1. IrSbTe4 (space group P-3m1): r2SCAN+rVV10 formation energy per atom -0.1 eV atom⁻¹
2. BAsO3Se (space group P21): r2SCAN+rVV10 formation energy per atom -1.6 eV atom⁻¹
3. Ba2CoO4 (space group P21/c): r2SCAN+U formation energy per atom -2.3 eV atom⁻¹
4. Pd5Te4 (space group P3): r2SCAN+rVV10 formation energy per atom -0.3 eV atom⁻¹
5. SnVO2 (space group P21/c): r2SCAN+U+rVV10 formation energy per atom -1.9 eV atom⁻¹
6. rock-salt AlN: r²SCAN formation energy per atom -1.5 eV atom⁻¹ [expt.: AlN (hexagonal, P63mc): formation enthalpy = -318 kJ/mol (298.15 K)]
7. Sr2Y2O5 (space group P21/m): r²SCAN formation energy per atom -3.4 eV atom⁻¹
8. Sn2TaO6 (space group P-31c): r2SCAN+rVV10 formation energy per atom -2.2 eV atom⁻¹
9. BaSnNbN3 (space group P212121): r²SCAN formation energy per atom -0.9 eV atom⁻¹
10. SrPtH3 (space group Pm-3m): r²SCAN formation energy per atom -0.6 eV atom⁻¹
11. Na3Cu3O4 (space group P-1): r2SCAN+U formation energy per atom -1.1 eV atom⁻¹
12. La3Au5Si2 (space group P21/m): r²SCAN formation energy per atom -0.8 eV atom⁻¹